HSE06 run on rhombohedral CsCl3 [R-3m] finished: E_form = -1.07 eV per atom
HSE06 run on tetragonal Ti2AlCu [P4/mmm] (remark: doubtful: a missing or small moment may come from starting with too little spin, or none) finished: E_form = -0.19 eV per atom
HSE06 run on hexagonal Hf4AlC2Te [P-6m2] (remark: doubtful: it includes the strain energy of another functional's geometry) finished: E_form = -0.85 eV per atom
r2SCAN+rVV10 run on CaRuO4 [I41/a] finished: E_form = -1.83 eV per atom
PBEsol run on tetragonal K4SeTe [P4/mmm] finished: E_form = -1.03 eV per atom
HSE06 run on monoclinic Mg2Si2PSb3 [C2] finished: E_form = -0.18 eV per atom
SCAN run on monoclinic SnSi2Ge2 [Cm] (remark: doubtful: it includes the strain energy of another functional's geometry) finished: E_form = 0.09 eV per atom
vdW-DF2 run on ZrHf3Al2C2 [P3m1] finished: E_form = -0.71 eV per atom
PBEsol run on cubic Sc3SiC [Pm-3m] finished: E_form = -0.75 eV per atom
LDA run on hexagonal MoRh2 [P6_3/mmc] finished: E_form = -0.05 eV per atom
optB86b-vdW run on tetragonal KAgC2 [P4/mmm] finished: E_form = 0.34 eV per atom
HSE06 run on orthorhombic RhPtCuAl [Pmmm] finished: E_form = -0.77 eV per atom